{"formula": "Sn2PtSe6", "sg": "C2/m", "xc": "rVV10", "volume [Å³/atom]": 25.1}
{"formula": "V2CrPd", "sg": "Ama2, no. 40", "xc": "SevenNet-l3i5 (machine-learned potential)", "volume [Å³/atom]": 13.5}